Calculated properties

compound & space group & theory & density of states at the Fermi level [per eV per atom] \\
\hline
Mg6ZnIn & P4/mmm & DFT (r2SCAN) & 0.38 \\
Ca3AgZn3 & C2/m & DFT (r2SCAN) & 0.67 \\
Mg2SnBi & P4/mmm & r2SCAN+rVV10 & 0.40 \\
TbAl2 & Fd-3m & DFT (r2SCAN) & 0.73 \\
intermetallic Zr3CrCo8 & R3m, no. 160 & DFT (r2SCAN) & 1.01 \\
Ca5Ag3 & I4/mcm & DFT (r2SCAN) & 0.64 \\
intermetallic ScMgRu4Ga2 & P4/mmm, no. 123 & DFT (r2SCAN) & 0.97 \\
Sr2Cu3InGe4 (strontium copper indium germanide) & P-4m2, no. 115 & DFT (r2SCAN) & 0.30 \\
CoCrSe2 (cobalt chromium selenide) & Pmm2, no. 25 & r2SCAN+rVV10 & 0.29 \\
Hf3NiPd2GaAl2 & Amm2, no. 38 & DFT (r2SCAN) & 0.24 \\
intermetallic LaPd3Zn2 & P6/mmm, no. 191 & DFT (r2SCAN) & 0.42 \\
Ca2PtZn4Ge3 (calcium platinum zinc germanide) & P-4m2, no. 115 & DFT (r2SCAN) & 0.27 \\
intermetallic La3Pd2Cu & P4/mmm, no. 123 & DFT (r2SCAN) & 0.73 \\
La4Rh2Pd5 & P2/m & DFT (r2SCAN) & 0.34 \\
Zn5Al & P4/mmm & DFT (r2SCAN) & 0.25 \\
La5Ru2Sb (lanthanum ruthenium antimonide) & I4/mcm, no. 140 & DFT (r2SCAN) & 0.89 \\
intermetallic MgPd9Bi2 & P4/mmm, no. 123 & DFT (r2SCAN) & 0.23 \\
ordered In0.625Ga0.375 & Cmmm, no. 65 & DFT (r2SCAN) & 0.41 \\
Ni5Sn3 & C2/c & DFT (r2SCAN) & 0.60 \\
intermetallic CaIn2Ga4 & Cmcm, no. 63 & DFT (r2SCAN) & 0.28 \\
intermetallic NiIr2Pt & I-4m2, no. 119 & DFT (r2SCAN) & 0.79 \\
intermetallic SrCa2Rh & Cmcm, no. 63 & DFT (r2SCAN) & 0.59 \\
intermetallic Mg16Al13 & Cm, no. 8 & DFT (r2SCAN) & 0.34 \\
Zr5SbAs2 & I4/mcm & DFT (r2SCAN) & 0.44 \\
Pd4AuS (palladium gold sulfide) & C2/c, no. 15 & DFT (r2SCAN) & 0.52 \\
Sr2Ag3In4Ge (strontium silver indium germanide) & P-4m2, no. 115 & DFT (r2SCAN) & 0.40 \\
ScAgAs2 & P4/nmm & DFT (r2SCAN) & 0.25 \\
CoZr6N4 (cobalt zirconium nitride) & Cmcm, no. 63 & DFT (r2SCAN) & 0.40 \\
TaVCoPt & Pmmm & DFT (r2SCAN) & 0.54 \\
intermetallic Ca2AgAu3Al4 & P-4m2, no. 115 & DFT (r2SCAN) & 0.42 \\
YFe2SiC & Cmcm & DFT (r2SCAN) & 0.35 \\
intermetallic Nb4Pd & C2/m, no. 12 & DFT (r2SCAN) & 0.86 \\